Calculated properties

r²SCAN+rVV10 predicts that C30H34O8 [P-1] has a convex hull distance ΔE_hull of 232 meV per atom, a cohesive energy of 4.84 eV/atom and a D_calc of 1.41 g/cm^3. r²SCAN gives CsAgPb2F8 (cesium silver lead fluoride) [P2/m] a net magnetic moment μ of 0.00 Bohr magnetons per atom. r²SCAN+rVV10 gives iodine(I) bromide [Cmcm] a convex hull distance ΔE_hull of 0.0 meV per atom, a cohesive energy of 1.54 eV/atom, a D_calc of 4.71 g/cm^3 and an energy of formation including the spin-orbit interaction of -0.077 eV/atom. In the lab, IBr (Cmc21) shows a formation enthalpy of -10.5 kJ/mol (298 K). In the lab, IBr (orthorhombic, Cmc21) shows a density of 4.3 g/cm³ (298 K). r²SCAN+rVV10 gives Ba2N2S [C2/c] an n-type DOS effective mass of 0.97 m_0, an effective DOS N_c (T = 300 K) of 2.4e+19 cm^-3, a splitting between the lowest CB and the next like-spin CB of 0.06 eV, an effective hole mass of 2.7 m_0, a hole density-of-states effective mass of 4.8 m_0 and an effective density of states in the valence band at 300 K of 2.6e+20 cm^-3. r²SCAN predicts that α-strontium disilicide has a solar absorptance α_s (opaque) of 52 %, a visible transmittance T_vis at a film thickness of 10 nm of 18 % and an avg. Im ε_inter for λ from 800 to 2500 nm of 4.6. r²SCAN+U predicts that YbFe4Cm3O12 [Pm] has a nearest-neighbour bond length d(Fe–O) of 1.99 angstrom, a nearest-neighbour bond length d(Yb–O) of 2.20 angstrom and a d_NN(Cm–O) of 2.31 angstrom. r²SCAN predicts that the Pr-Cu-Sn compound Pr3Cu4Sn4 [Immm] (remark: metallic, and in good metals electrons carry most of the heat) has a Wiedemann–Franz estimate of κ_e at T = 300 K of 28 W m⁻¹ K⁻¹, a Pugh's ratio B/G of 1.56, a v_l of 4.39 km s⁻¹, a shear sound velocity of 2.58 km s⁻¹, a Debye sound velocity v_D of 2.86 km s⁻¹, a θ_D of 303 K and a minimum lattice thermal conductivity of 0.67 W m⁻¹ K⁻¹. r²SCAN+rVV10 predicts that C4H6ClLiO6 [P-1] has a band-gap shift per unit pressure of 46.2 meV/GPa, a theoretical hydrostatic deformation potential of the gap (dE_g/dlnV) of -0.71 eV, a theoretical logarithmic volume derivative of the minimum direct bandgap of -1.09 eV and a hydrostatic bulk modulus of 15.4 GPa. r²SCAN+rVV10 predicts that Pd2PTe2 [P6_3/mmc] has an average partial charge on palladium by Bader partitioning of -0.07 e, an average partial charge on phosphorus by Bader partitioning of -0.14 e and an average partial charge on tellurium by Bader partitioning of 0.14 e. r²SCAN predicts that the Rh-Pt-Zn compound RhPt2Zn [P4/mmm] has a theoretical band gap including spin-orbit coupling of 0.00 eV. r²SCAN+rVV10 predicts that Y6OsI10 [P-1] has an n-type DOS effective mass of 6.9 m_0, an effective DOS N_c (T = 300 K) of 4.5e+20 cm^-3, a gap to the next-higher conduction band of 0.62 eV, an effective hole mass of 2.1 m_0, a hole density-of-states effective mass of 3.8 m_0 and an effective density of states in the valence band at 300 K of 1.9e+20 cm^-3. r²SCAN predicts that olivine iron thiogermanate has a largest sphere-integrated spin magnetic moment of 3.39 μB, an average spin splitting within 1 eV below the valence band maximum of 0.018 eV, a mean spin splitting ⟨ΔE_s⟩ of the empty bands (lowest 1 eV) of 0.012 eV and a stabilization energy of the best altermagnetic state over the best competing magnetic state of 8.0 meV per magnetic atom. When Fe2GeS4 (phase not stated) is measured, the ordered moment is 3.6 μB (for Fe, 4.2 K, Fe II site).